Simulation summary

compound & symmetry & case & theory & result \\
\hline
tetragonal Co$_{2}$PtNi(100) & No. 139 & 5.4 Å thick film & PBEsol & net magnetic moment μ 1.25 μB per atom \\
L12 Fe3Pt & Pm-3m & Ti substituting for Pt, 1 in 8 & PBEsol+DMFT & maximum dynamically screened moment of a d shell in the paramagnetic state 2.211 μB; maximum instantaneous local moment of a d shell 2.609 μB \\